[r2SCAN-L] orthorhombic Ta₃MoSiP₃ (space group Amm2, #38): N(E) within ~0.2 eV of E_F = 0.244 states/eV per atom
[PBEsol] Ac2YTl3Te6 (space group C2/m), +1% biaxial strain in the (010) plane: atomic volume = 37.0 Å³ per atom
[HSE06] tetragonal Ta₂WB₂ (space group P4/mbm, #127): N(E) within ~0.2 eV of E_F = 0.170 states/eV per atom
[MACE-MPA-0 (machine-learned potential)] hexagonal LaNiGa (space group P6̄m2, #187): enthalpy of formation = -0.54 eV/atom
[r2SCAN] tetragonal HfTiRuZn (space group I4/mmm, #139): mass density = 10.10 g/cm^3, mean nearest-neighbour distance = 2.742 Å, cell length a = 4.470 Å, cell parameter along the c axis = 12.94 Å, avg. NN distance at the Ti site (14 neighbors) = 2.940 Å
[HSE06] tetragonal MgLi₂SiTe₄ (space group I4̄2m, #121): calculated E_gap = 2.26 eV
[HSE06] orthorhombic V₂B₃ (space group Cmcm, #63), biaxially strained by +1% in the (001) plane: N(E) within ~0.2 eV of E_F = 0.299 states/eV per atom, strain energy per atom = 3.660 meV atom⁻¹, half-trace of the in-plane stress tensor (compression negative) = 7.101 GPa
[r2SCAN+D3(BJ)-ATM] trigonal SrPtSO₆ (space group P312, #149): static dielectric constant = 9.4
[BEEF-vdW] cubic WMnFeAl (space group F4̄3m, #216): enthalpy of formation = -0.26 eV/atom
[r2SCAN-L] tetragonal K₃O₄Br (space group I4/mmm, #139): N(E) within ~0.2 eV of E_F = 1.641 states/eV per atom
[MACE-MPA-0 (machine-learned potential)] Rb2NaLiZn2O4 (space group Cm): atomic volume = 16.1 Å³ per atom
[rVV10] monoclinic POFCl₂ (space group P2₁/c, #14), under 4 GPa pressure: atomic volume = 17.4 Å³ per atom